{"formula": "Pd4Au3Sn", "sg": "I4/mmm", "xc": "r²SCAN", "ΔHf [eV/atom]": -0.29}
{"formula": "Ca3MgIn12", "sg": "P4/mmm", "case": "neutral Ca interstitial, 32 atoms per supercell, pure elements as reference", "xc": "GGA-PBEsol", "energy of formation [eV]": 0.41}
{"formula": "SrH2F4", "sg": "Fddd", "xc": "GGA-PBEsol", "V/N [Å³ per atom]": 12.3}
{"formula": "CaNi2Ga", "sg": "C2/m", "case": "Ti substituting for Ca (20-fold site), 1 in 9", "xc": "GGA-PBEsol", "D(E) averaged from about 0.4 eV below to about 0.4 eV above EF [states/eV per atom]": 0.614, "spin polarisation near the Fermi level [%]": 6.48, "total spin moment ms of the cell [μ_B]": 0.890, "largest atomic spin magnetic moment [μ_B]": 0.692}
{"formula": "Ti3VC3", "sg": "Cmcm", "case": "(001)-oriented surface, 4.3 Å thin film", "xc": "HSE", "work function φ [eV]": 4.02}
{"formula": "Hf5S2Se6Te2", "sg": "P3m1", "case": "neutral Te vacancy (site 2 of 2), 45-atom simulation cell", "xc": "HSE12", "D(E) averaged from about 0.4 eV below to about 0.4 eV above EF [states/eV per atom]": 0.204}
{"formula": "HfNb2CN2", "sg": "I4mm", "case": "(100) surface, 9.4 Å film", "xc": "GGA-PBEsol", "D(E) averaged from about 0.2 eV below to about 0.2 eV above EF [states/eV per atom]": 0.362}
{"formula": "Sr2Ba3CaN2Sb2", "sg": "Fmmm", "xc": "PET-OMat-S (machine-learned potential)", "transverse sound velocity vt of the polycrystalline aggregate [km/s]": 2.437, "elastic-constant Debye temperature TD [K]": 256.5}
{"formula": "Ca3SnPb2Hg3O6Cl6", "sg": "Cm", "xc": "GGA-PBEsol", "electron effective mass m* [m_0]": 0.69}
{"formula": "Mg3Pd4Al2", "sg": "P-3m1", "case": "(11-20) surface, 8.7 Å film", "xc": "r²SCAN", "nearest-neighbor distance averaged over all atoms [Å]": 2.593, "film thickness measured between the outermost atomic centers [Å]": 7.240, "shortest interatomic distance [Å]": 2.519}
{"formula": "chalcopyrite CdSnP2", "sg": "I-42d", "case": "Se substitutional on Sn, site fraction 1/8", "xc": "MS1", "remark": "doubtful: it includes the strain energy of another functional's geometry", "energy of substitution [eV]": 2.60}
{"formula": "CsRbH2", "sg": "P4/mmm", "case": "Ba substitutional on Cs, site fraction 1/8", "xc": "DFT-LDA", "remark": "doubtful: it includes the strain energy of another functional's geometry", "energy of substitution [eV]": 0.66}
{"formula": "Ni2PO5", "sg": "Fddd", "xc": "HSE", "remark": "doubtful: the cells may be in different spin or electronic states, so their differences needn't come from the stated change", "D(E) averaged from about 0.4 eV below to about 0.4 eV above EF [states/eV per atom]": 0.091, "largest atomic spin magnetic moment [μ_B]": 1.525}
{"formula": "SnGeS2Se2", "sg": "P3m1", "case": "P substitutional on Se (next to 3 Ge), site fraction 1/8", "xc": "GW (G0W0@HSE06)", "remark": "doubtful", "calculated largest energy gap near the Fermi level [eV]": 0.588, "calculated occupied-unoccupied gap [eV]": 0.588}
{"formula": "Hf3PTe3", "sg": "P21/m", "xc": "vdW-DF-cx", "D(E) averaged from about 0.4 eV below to about 0.4 eV above EF [states/eV per atom]": 0.377}
{"formula": "Si2C", "sg": "I-4m2", "xc": "r²SCAN", "D(E) averaged from about 0.4 eV below to about 0.4 eV above EF [states/eV per atom]": 0.112}
{"formula": "Zr2V3Al", "sg": "R-3m", "case": "neutral antisite vanadium on the Al sublattice, 24-atom simulation cell", "xc": "PBEsol+SOC", "D(E) averaged from about 0.4 eV below to about 0.4 eV above EF [states/eV per atom]": 1.403}
{"formula": "CaMn2I6", "sg": "C2/m", "xc": "HISS", "total spin moment ms of the cell [μ_B]": 30, "largest atomic spin magnetic moment [μ_B]": 4.747}
{"formula": "Hf4SnGe", "sg": "P4/mcc", "case": "neutral H at an interstitial site, 24 atoms per supercell, pure elements as reference", "xc": "r2SCAN+SOC", "remark": "doubtful: it includes the strain energy of another functional's geometry", "energy of formation [eV]": -0.96}
{"formula": "PdNi2Sn4", "sg": "C2/m", "case": "(110)-oriented surface, 7.8 Å thin film", "xc": "r²SCAN", "work function φ [eV]": 4.62}
{"formula": "SrPtZn", "sg": "Pnma", "xc": "r²SCAN", "a-axis length [Å]": 7.427, "lattice parameter b [Å]": 4.479, "unit-cell parameter c [Å]": 7.846}
{"formula": "YAlN2", "sg": "Pna21", "case": "Ga substitutional on Y, site fraction 1/8", "xc": "v2-sregTM", "calculated largest energy gap near the Fermi level [eV]": 2.845, "calculated occupied-unoccupied gap [eV]": 2.845}
{"formula": "NaCd4P3", "sg": "R-3m", "xc": "GGA-PBEsol", "V/N [Å³ per atom]": 22.1}
{"formula": "Ag9Cu", "sg": "P4/m", "case": "(101)-oriented surface, 13.5 Å thin film", "xc": "r²SCAN", "surface energy σ [J/m^2]": 1.14}
{"formula": "pyrite-type GeN2", "case": "Mg substitutional on Ge, 6.25% Mg doping", "xc": "AM05", "calculated largest energy gap near the Fermi level [eV]": 2.048, "calculated occupied-unoccupied gap [eV]": 0.000}
{"formula": "K2HfTaO6", "sg": "Fm-3m", "case": "La substituting for K, 1 in 8", "xc": "HSE", "energy of substitution [eV]": -10.17}
{"formula": "MnNi4Ge", "sg": "C2/m", "case": "(100) surface, 3.7 Å film", "xc": "HSE", "remark": "doubtful", "work function φ [eV]": 3.77}
{"formula": "Re3SnS4Te4", "sg": "R3m", "case": "P substitutional on S (next to 3 Re), site fraction 1/16", "xc": "GGA-PBEsol", "D(E) averaged from about 0.4 eV below to about 0.4 eV above EF [states/eV per atom]": 0.417}
{"formula": "CaPdCuZn", "sg": "R3m", "xc": "GGA-PBEsol", "bulk modulus B [GPa]": 57}
{"formula": "UB2O6", "sg": "C2/c", "case": "isolated sheet, 2 ML", "xc": "HSE12s", "calculated band-gap energy [eV]": 5.51}
{"formula": "MoN", "sg": "P63/mmc", "xc": "HSE", "D(E) averaged from about 0.4 eV below to about 0.4 eV above EF [states/eV per atom]": 0.301}
{"formula": "Nb3Mo5", "sg": "Im-3m", "case": "Ti substitutional on Nb, site fraction 1/12", "xc": "HSE", "energy of substitution [eV]": 0.08}